When ordered Mg0.4Cd0.6S0.6Se0.4 (R3m) (biaxially strained by -3% in the (0001) plane) is calculated with HSE03, the computed smallest valence-to-conduction band gap at the same k-point is 1.589 eV. We ran HISS+SOC on Cd5MgS6 (R3) (constrained to the MgCd5Se6 lattice) and found that its computed Eg is 2.56 eV. When CsKBr2 (R-3m) (at 2 GPa) is calculated with HSE12, the frequency of the lowest Γ-point optical mode (negative values denote imaginary frequencies) is 71.92 cm⁻¹. We ran r2SCAN+D3(BJ)-ATM on O8SiSn6 (F-43m) (strained +2.25% in shear between [110] and [001]) and found that its average high-frequency dielectric constant is 4.932. We ran DD-PBE0 on Ba2S5Sb2 (P2_1/c) and found that its computed Eg is 2.17 eV. We ran PET-MAD-S 1.6 (machine-learned potential) on AsTeY2 (R-3m) and found that its compression modulus is 60 GPa. We ran PBEsol on HSE06 bands + SOC on PtS4Sn (P-3m1) (under uniaxial strain of +1.5% in the [1-100] direction) and found that its orientation-averaged electron mobility at 300 K is 118.1 cm² V⁻¹ s⁻¹, its electron mobility μe in the loading direction at T = 300 K is 165.0 cm² V⁻¹ s⁻¹, its average electron mobility perpendicular to the stress at 300 K is 94.60 cm² V⁻¹ s⁻¹, its hole mobility at 300 K averaged over x, y and z is 19.58 cm² V⁻¹ s⁻¹, its hole mobility parallel to the applied stress at 300 K is 12.59 cm² V⁻¹ s⁻¹ and its 300 K mobility of holes averaged over directions perpendicular to the stress is 23.07 cm² V⁻¹ s⁻¹. When Nb2TaTi (F-43m) is calculated with PET-OMAD-S (machine-learned potential), the longitudinal wave velocity of the polycrystalline aggregate is 4.120 km s⁻¹, the vt (polycrystal) is 1.454 km s⁻¹ and the elastic Debye temperature θD is 190.4 K.